DFT results

| formula | space group | method | electron mass parallel to the c-axis [m₀] | electron effective mass along [010] [m₀] | electron effective mass along the a axis [m₀] |
|---|---|---|---|---|---|
| VHgBr2 | P2/c, No. 13 | r²SCAN+U+rVV10 | 0.25 | 0.31 | 1.5 |